First-principles data

Task: estimate the SevenNet-l3i5 (machine-learned potential) result for Ga substituting for Sn in SiSn in Pmna (1 in 16).
Answer: substitution energy -0.24 eV

Q: What does LDA give for a (100) film of FeCo4Ge (about 15 Å thick (on the ordered crystal's own axes), with Pt for the outermost Co)?
A: The vacuum work function is 5.14 eV.

Task: estimate the MACE-MPA-0 (machine-learned potential) result for Zn substituting for Sn in rutile SnO2 in P42/mnm (1 in 8).
Answer: substitution energy 4.09 eV

Q: What does SevenNet-l3i5+D3(BJ) (machine-learned potential) give for Zr2S3OI4 in P1?
A: The ΔEf is -1.28 eV atom⁻¹.

Task: estimate the r²SCAN+SOC result for Cs2TaCl4I2 in I4/mmm.
Answer: average volume per atom 36.0 Å^3/atom

Task: estimate the HSE06+D3(BJ) result for the Ta_Zr defect in ZrI2Cl in Ama2 (substitution level 1/8).
Answer: substitution energy 3.16 eV

Task: estimate the AM05 result for Sc2Mn3Zn4 in Fmmm.
Answer: electronic density of states near the Fermi level (within about 0.4 eV) 0.755 states/eV per atom

Task: estimate the r2SCAN result for Zn substituting for Ga (site 1 of 6) in InGa6P7 in R3m (1 in 18).
Answer: lattice parameter along the a axis 3.895 Å, lattice parameter c 66.99 Å, mean distance between the dopant and its 4 nearest neighbours 2.357 Å and relative change in mean atomic volume -0.225 %

Q: What does r2SCAN give for the H_O defect (next to 2 Zr) in K2NiF4-type Ba2ZrO4 (substitution level 1/20)?
A: The lattice parameter along the a axis is 4.208 Å, the lattice parameter c is 13.42 Å, the mean distance between the dopant and its 2 nearest neighbours is 2.155 Å and the relative change in mean atomic volume is 0.185 %.

Task: estimate the r2SCAN result for the Bi_Sn defect in RhSn2 in I4/mcm (substitution level 1/16).
Answer: lattice parameter along the a axis 6.446 Å, lattice parameter c 5.753 Å, mean distance between the dopant and its 15 nearest neighbours 3.273 Å and relative change in mean atomic volume 1.122 %

Q: What does PBEsol+SOC give for CoNiAuCuN in Pmmm?
A: The net magnetization is 0.26 μB/atom.

Q: What does r2SCAN give for the (010) surface of RhNi3Si2 in Pmc21 (13.8 Å film)?
A: The electronic density of states near the Fermi level (within about 0.2 eV) is 0.294 states/eV per atom.

Task: estimate the r2SCAN result for LaOs2GaCuC in P4mm.
Answer: theoretical density 11.71 g/cm3, average nearest-neighbor distance ⟨dNN⟩ 2.286 Å, average nearest-neighbor distance around Ga (CN = 5) 2.541 Å and average nearest-neighbor distance around Cu (CN = 5) 2.589 Å

Q: What does HSE06 give for Cd2ZnSSe2 in P3m1?
A: The calculated band gap is 1.73 eV.

Task: estimate the r2SCAN result for an Y2MnGa3(10-10) slab in P6_3/mmc (4.8 Å slab) (remark: doubtful).
Answer: electronic density of states near the Fermi level (within about 0.2 eV) 0.428 states/eV per atom

Task: estimate the r2SCAN result for a La5As4Bi(11-20) slab in R-3m (8.7 Å slab).
Answer: VBM depth below vacuum 3.45 eV